{"compound": "YZr2Al", "space_group": "P4/mmm", "method": "MS2", "remark": "doubtful: it includes the strain energy of another functional's geometry", "heat of formation [eV atom⁻¹]": -0.17}